Q: What does r2SCAN give for trigonal PdF3 in P321?
A: The ρλ product along the least favorable axis is 57.9 ×10⁻¹⁶ Ω m² and the charge-current spin polarization Pj is -100 %.